Simulation summary

transition-state theory on optB88-vdW//r2SCAN+rVV10 predicts that the reaction O-H* + HfCl4 → O-HfCl3* + HCl at a full inhibitor layer of acetic acid (bound by AcOH + OH* → C2H3O2* + H2O; 0.7 per nm²) on SiOCH model surface of methylated a-SiO2 (2.8 Si-CH3/nm², 1.4 OH/nm²) (1.45 nm² cell, gas at 10 Pa) (remark: not checked against measurements; one patch of a glass that a learned potential made; the slab may have a lower form; with estimated vibrations) has a log10 of the net rate per site in s⁻¹ at 150 °C, ignoring competing reactions of -1.4, a log10 of the net rate per site in s⁻¹ at 250 °C, ignoring competing reactions of -0.9 and a log10 of the net rate per site in s⁻¹ at 350 °C, ignoring competing reactions of -0.7.
transition-state theory on r2SCAN+rVV10 gives the reaction Ru(chd)(CO)3 → Ru(chd)(CO)2* + CO* (Ru(chd)(CO)3 = tricarbonyl(1,3-cyclohexadiene)ruthenium) at a full inhibitor layer of butylphosphonic acid (bound by BuPO3H2 → PC4H10O3* + ½ H2; 5.7 per nm²) on bare Ru(0001) surface (1.57 nm² cell, gas at 10 Pa) (remark: not checked against measurements; a surface atom is drawn up, over an unknown barrier; from a constrained structure, not a true saddle; other bonds change too; the final products' energy is unknown; the reference layer relaxed to a lower form; the top may be a constrained point on the way into the layer; with estimated vibrations) a log10 of the net rate per site in s⁻¹ at 150 °C, ignoring competing reactions of -73.6, a log10 of the net rate per site in s⁻¹ at 250 °C, ignoring competing reactions of -60.3 and a log10 of the net rate per site in s⁻¹ at 350 °C, ignoring competing reactions of -51.2.
transition-state theory on HSE06-D3(BJ)//r2SCAN+rVV10 gives the reaction MoO2Cl2 → MoO2Cl* + Cl* at a full inhibitor layer of butylphosphonic acid (bound by BuPO3H2 + OH* → PC4H10O3* + H2O; 3.3 per nm²) on a-HfO2 slab with 6.7 surface OH per nm² (1.19 nm² cell, gas at 10 Pa) (remark: not checked against measurements; an unconfirmed saddle; one patch of a glass that a learned potential made; the product can fall back, so it assumes a further step that takes 1 s; with estimated vibrations) a log10 of the net rate per site in s⁻¹ at 250 °C, ignoring competing reactions of -4.7, a log10 of the net rate per site in s⁻¹ at 400 °C, ignoring competing reactions of -6.7 and a log10 of the net rate per site in s⁻¹ at 550 °C, ignoring competing reactions of -8.0.
transition-state theory on r2SCAN+rVV10 gives the reaction Ru(tmm)(CO)3 → Ru(tmm)(CO)2* + CO (Ru(tmm)(CO)3 = tricarbonyl(trimethylenemethane)ruthenium) at a full inhibitor layer of (dimethylamino)trimethylsilane (bound by SiMe3(NMe2) + H* → SiC3H9* + C2H7N; 2.7 per nm²), less one molecule per cell, on a-Al2O3 slab with 7.2 surface OH per nm² (1.11 nm² cell, gas at 10 Pa) (remark: not checked against measurements; one patch of a glass that a learned potential made; the slab has a lower form; with estimated vibrations) a log10 of the net rate per site in s⁻¹ at 150 °C, ignoring competing reactions of -12.9, a log10 of the net rate per site in s⁻¹ at 250 °C, ignoring competing reactions of -10.6 and a log10 of the net rate per site in s⁻¹ at 350 °C, ignoring competing reactions of -9.0.